Q: What does r2SCAN give for Sn on In's site next to a vacancy of Zn in InGaZnO4 (P2/m) (with its cations ordered, on the In site with 6 O neighbours at a mean 2.19 Å, net spin 1 μB at charge 0 and 0 μB at charge -1) (remark: one charge is never the lowest (negative U); such barriers missed their lab check, and real ones can be far lower)?
A: The classical barrier for electron capture at charge state 0 (configuration-coordinate diagram) is 0.61 eV.

Q: What does DD-r²SCAN give for the As-N pair (As_{N}–Nᵢ) in α-gallium mononitride (net spin 1 μB at charge 0 and 0 μB at charge -1) (remark: the pair isn't bound at some charges; such barriers missed their lab check, and real ones can be far lower)?
A: The classical barrier for electron capture at charge state 0 (configuration-coordinate diagram) is 0.01 eV and the Marcus barrier for electron capture in charge state 0 is 0.00 eV.

Q: What does PBE0-D3(BJ) on r²SCAN+rVV10 geometries give for the reaction Al-O + HF → Al-F + H-O of one molecule with one Al-O bond in amorphous LaAlO3 (lowest found in a search over such bonds) (remark: the same calculation in r2SCAN+rVV10 missed its lab check on reaction energies; a learned potential made the glass; the search is unsure in glasses with a metal; the attacked bond doesn't fully break)?
A: The reaction energy relative to the gas-phase molecule and the pristine glass (negative = exothermic) is -2.09 eV.

Task: estimate the r²SCAN on r²SCAN+rVV10 geometries result for an M-phase (P21/c) HfO₂ (-111) film with 6 layers of metal ions and vacuum on both sides (with 2 H2O taken up on each face, doped with 1 Al for Hf and 1 interstitial H per 44 Å² cell, dopants in the second cation layer) (remark: not checked against measurements; sensitive to the arrangement of H).
Answer: change in vacuum-level offset upon doping (face nearer the dopants minus far face) -0.13 eV

Q: What does r²SCAN+rVV10 give for a Zr atom (in a molecule with no bond to the surface; bonded to 4 N) of intact adsorbed Zr(NEtMe)4 on (101) face of alpha-cristobalite SiO₂ carrying 4.9 hydroxyls per square nanometre as single silanols (coverage 0.61 per nm²) (remark: at best metastable, as a reacted form is lower)?
A: The d_min(Zr–N) is 2.03 Å, the longest Zr-N bond distance is 2.19 Å and the z − z(top heavy atom of the adsorbate-free surface) is 3.2 Å.

Task: estimate the r²SCAN+rVV10 result for a single Mo adatom on Pt(111) under 1.5% of biaxial compression (remark: this method missed its lab check on metal adatoms; the program warned about an electronic state).
Answer: adatom adsorption energy, E_ads = E(slab+atom) − E(slab) − E(atom) -4.171 eV

Q: What does TASK give for nitrogen substituting for oxygen together with added hydrogen near the amorphous Al₂O₃/amorphous InGaZnO₄ interface (0.2 Å into the amorphous InGaZnO4 from interface 1) (remark: one site in one model; shallow levels aren't counted; the passivant doesn't stay bonded at the defect; includes a wider rearrangement of the stack; a more oxidized form may be more stable; its depth differs with its charge)?
A: The equilibrium trap charge state with EF at Ev of a-InGaZnO₄ is 6 e and the stable charge state with the Fermi level at the conduction band minimum of a-InGaZnO₄ is 0.00 e.

Q: What does transition-state theory on RPBE with PBEsol's prefactor give for a single Fe adatom at an A step (with a square microfacet) of Pd(111) (remark: the same calculation in r2SCAN+rVV10 missed its lab check on barriers; the adatom is metastable, as it's lower once it enters or rearranges the surface; the slab's magnetism may be an artefact)?
A: The ledge-diffusion hop rate per path along the step bottom at 25 °C is 1700 s⁻¹, the ledge-diffusion hop rate per path along the step bottom at 100 °C is 140000 s⁻¹, the ledge-diffusion hop rate per path along the step bottom at 250 °C is 2e+07 s⁻¹ and the ledge-diffusion hop rate per path along the step bottom at 400 °C is 3.3e+08 s⁻¹.